DFT results

At the HSE06 on r²SCAN geometries level, an In atom (bonded to 6 O at 2.11 to 2.31 Å) in amorphous indium-gallium oxide (3:1 In:Ga) (defect-free, melt-quenched sample 8) (remark: such values missed their lab check, which had only other elements; a learned potential made the glass) shows a nuclear quadrupole interaction constant C_Q(¹¹⁵In) of 132 MHz.
At the HSE06 on r²SCAN geometries level, an In atom (bonded to 6 O; 3.03 Å from the defect) at an O vacancy with one H 3.4 Å away (charge -1; as H on metal; the missing O was bonded to 3 In and 1 Zn; the metals nearest to the vacant site are Zn at 1.6 Å, In at 1.9 Å, In at 1.9 Å, In at 2.8 Å and In at 3.4 Å) in amorphous indium-zinc oxide (1:1 In:Zn) (remark: such values missed their lab check, which had only other elements; a learned potential made the glass; it may ionize in a larger cell; metals trap two of the electrons, and in HSE06 such forms are almost never as stable as charge +1) shows a nuclear quadrupole interaction constant C_Q(¹¹⁵In) of 240 MHz.
At the DFT-r2SCAN level, an In atom (with a share of the trapped electrons; neighbours O at 2.17, 2.18, 2.23 and 2.28 Å; nearest metal In at 2.90 Å; 1.86 Å from the defect) at an O vacancy holding one H (charge -1; as H on metal; the missing O was bonded to 2 In and 1 Zn; nearest metals In at 1.8 Å, In at 1.9 Å, Zn at 2.2 Å, Ga at 2.8 Å and Ga at 3.0 Å) in InGaZnO<sub>4</sub> in the amorphous phase (remark: such values missed their lab check, which had only other elements; a learned potential made the glass; the structure isn't a minimum in HSE06; it may ionize in a larger cell; metals trap two of the electrons, and in HSE06 such forms are almost never as stable as charge +1) shows a nuclear quadrupole interaction constant C_Q(¹¹⁵In) of 309 MHz and an EFG asymmetry parameter η of 0.48.
At the HSE06 on r²SCAN geometries level, an In atom (with a share of the trapped electrons; neighbours O at 2.10, 2.12 and 2.21 Å; nearest metal Ga at 2.85 Å; 1.4 Å from the defect) at an O vacancy (charge 0; the missing O was bonded to 1 In and 2 Ga; nearest metals In at 1.4 Å, Ga at 1.8 Å, Ga at 2.3 Å, In at 3.5 Å and In at 3.5 Å) in amorphous In-Ga-Zn oxide (In:Ga:Zn = 3:1:1) (remark: such values missed their lab check, which had only other elements; a learned potential made the glass; it may ionize in a larger cell) shows a nuclear quadrupole interaction constant C_Q(¹¹⁵In) of -206 MHz and an EFG asymmetry parameter η of 0.77.
According to DFT-r2SCAN, an In atom (bonded to 5 O and 1 H; to 6 O without the defect; 2.06 Å from the defect) at an O vacancy holding one H (charge -1; as H on metal; the missing O was bonded to 1 In and 2 Zn; nearest metals Zn at 1.8 Å, Zn at 2.0 Å, In at 2.1 Å, In at 3.3 Å and Ga at 3.4 Å) in amorphous In-Ga-Zn oxide (In:Ga:Zn = 3:1:2) (remark: such values missed their lab check, which had only other elements; a learned potential made the glass; it may ionize in a larger cell; metals trap two of the electrons, and in HSE06 such forms are almost never as stable as charge +1) has a nuclear quadrupole interaction constant C_Q(¹¹⁵In) of -198 MHz and an EFG asymmetry parameter η of 0.19.
According to DFT-r2SCAN, an In atom (with a share of the trapped electrons; neighbours O at 2.13, 2.14 and 2.16 Å; nearest metal Zn at 2.72 Å; 1.57 Å from the defect) at an O vacancy with one H 2.5 Å away (charge -1; as H on metal; the missing O was bonded to 1 In and 3 Zn; the metals nearest to the vacant site are In at 1.6 Å, Zn at 1.8 Å, Zn at 1.8 Å, Zn at 2.1 Å and In at 3.4 Å) in amorphous indium-zinc oxide (1:2 In:Zn) (remark: such values missed their lab check, which had only other elements; a learned potential made the glass; it may ionize in a larger cell; metals trap two of the electrons, and in HSE06 such forms are almost never as stable as charge +1) has a nuclear quadrupole interaction constant C_Q(¹¹⁵In) of 156 MHz and an EFG asymmetry parameter η of 0.68.
At the DFT-r2SCAN level, an In atom (bonded to 5 O; 3.33 Å from the defect) at an O vacancy holding one H (charge -1; as H on metal; the missing O was bonded to 2 In and 2 Ga; nearest metals Ga at 1.8 Å, In at 2.4 Å, Ga at 2.5 Å, In at 3.1 Å and In at 3.3 Å) in amorphous indium gallium zinc oxide with an atomic ratio of In:Ga:Zn = 2:3:1 (remark: such values missed their lab check, which had only other elements; a learned potential made the glass; it may ionize in a larger cell; metals trap two of the electrons, and in HSE06 such forms are almost never as stable as charge +1) shows a nuclear quadrupole interaction constant C_Q(¹¹⁵In) of -260 MHz and an EFG asymmetry parameter η of 0.76.
At the HSE06 on r²SCAN geometries level, an In atom (bonded to 5 O at 2.06 to 2.21 Å) in amorphous indium-zinc oxide (1:5 In:Zn) (defect-free, melt-quenched sample 6) (remark: such values missed their lab check, which had only other elements; a learned potential made the glass; the sign means little, as η is near 1) shows a nuclear quadrupole interaction constant C_Q(¹¹⁵In) of 183 MHz.
According to HSE06 on r²SCAN geometries, an In atom (bonded to 6 O; 3.94 Å from the defect) at an O vacancy with one H 2.0 Å away (charge -1; as H on metal; the missing O was bonded to 1 In, 1 Ga and 1 Zn; the metals nearest to the vacant site are Zn at 1.6 Å, Ga at 1.7 Å, In at 2.3 Å, Zn at 3.4 Å and In at 3.4 Å) in amorphous indium gallium zinc oxide with an atomic ratio of In:Ga:Zn = 5:1:6 (remark: such values missed their lab check, which had only other elements; a learned potential made the glass; it may ionize in a larger cell; metals trap two of the electrons, and in HSE06 such forms are almost never as stable as charge +1) has a nuclear quadrupole interaction constant C_Q(¹¹⁵In) of 137 MHz.
According to LAK on r²SCAN geometries, an In atom (bonded to 5 O; 2.55 Å from the defect) at interstitial H (charge -1; as a hydroxyl; nearest metals Ga at 2.4 Å, In at 2.5 Å, In at 2.6 Å, Ga at 2.6 Å and Ga at 2.8 Å) in amorphous indium-gallium oxide (1:1 In:Ga) (remark: such values missed their lab check, which had only other elements; a learned potential made the glass; it may ionize in a larger cell; metals trap two of the electrons, and in HSE06 such forms are almost never as stable as charge +1; includes a lasting rearrangement of the glass) has a nuclear quadrupole interaction constant C_Q(¹¹⁵In) of 279 MHz.
At the DFT-r2SCAN level, an In atom (bonded to 6 O; 3.66 Å from the defect) at an O vacancy holding one H (charge +1; as H on metal; the missing O was bonded to 1 In, 1 Ga and 1 Zn; nearest metals Ga at 1.7 Å, In at 2.0 Å, Zn at 3.2 Å, Ga at 3.2 Å and In at 3.7 Å) in amorphous indium gallium zinc oxide with an atomic ratio of In:Ga:Zn = 3:2:1 (remark: such values missed their lab check, which had only other elements; a learned potential made the glass; includes a lasting rearrangement of the glass) shows a nuclear quadrupole interaction constant C_Q(¹¹⁵In) of -367 MHz and an EFG asymmetry parameter η of 0.45.
At the DFT-r2SCAN level, an In atom (with a share of the trapped electrons; neighbours O at 2.08, 2.18, 2.24 and 2.50 Å; nearest metal In at 2.88 Å; 1.33 Å from the defect) at an O vacancy (charge 0; the missing O was bonded to 3 In; nearest metals In at 1.3 Å, In at 1.7 Å, In at 3.4 Å, Zn at 3.5 Å and In at 3.5 Å) in amorphous In-Zn oxide (In:Zn = 2:1) (remark: such values missed their lab check, which had only other elements; a learned potential made the glass; the structure isn't a minimum in HSE06; it may ionize in a larger cell; includes a lasting rearrangement of the glass) shows a nuclear quadrupole interaction constant C_Q(¹¹⁵In) of -251 MHz and an EFG asymmetry parameter η of 0.34.
At the DFT-r2SCAN level, an In atom (bonded to 6 O at 2.13 to 2.27 Å) in amorphous indium gallium zinc oxide with an atomic ratio of In:Ga:Zn = 10:1:1 (defect-free, melt-quenched sample 6) (remark: such values missed their lab check, which had only other elements; a learned potential made the glass) shows a nuclear quadrupole interaction constant C_Q(¹¹⁵In) of -129 MHz and an EFG asymmetry parameter η of 0.84.
According to HSE06 on r²SCAN geometries, an In atom (bonded to 4 O; to 5 O without the defect; 2.49 Å from the defect) at an O vacancy (charge 0; the missing O was bonded to 3 In; nearest metals In at 1.9 Å, In at 2.0 Å, In at 2.3 Å, In at 2.5 Å and In at 3.4 Å) in In<sub>2</sub>O<sub>3</sub> in the amorphous phase (remark: such values missed their lab check, which had only other elements; a learned potential made the glass; it may ionize in a larger cell; includes a lasting rearrangement of the glass) has a nuclear quadrupole interaction constant C_Q(¹¹⁵In) of -149 MHz.
At the DFT-r2SCAN level, an In atom (bonded to 6 O at 2.11 to 2.30 Å) in amorphous indium gallium zinc oxide with an atomic ratio of In:Ga:Zn = 1:1:2 (defect-free, melt-quenched sample 7) (remark: such values missed their lab check, which had only other elements; a learned potential made the glass; the sign means little, as η is near 1) shows a nuclear quadrupole interaction constant C_Q(¹¹⁵In) of 99 MHz and an EFG asymmetry parameter η of 0.98.
At the LAK on r²SCAN geometries level, an In atom (bonded to 5 O; 3.85 Å from the defect) at an O vacancy (charge +2; the missing O was bonded to 1 In and 2 Ga; nearest metals Ga at 2.6 Å, In at 2.7 Å, In at 2.9 Å, Ga at 2.9 Å and Ga at 3.5 Å) in amorphous indium-gallium oxide (2:1 In:Ga) (remark: such values missed their lab check, which had only other elements; a learned potential made the glass; includes a lasting rearrangement of the glass) shows a nuclear quadrupole interaction constant C_Q(¹¹⁵In) of 111 MHz.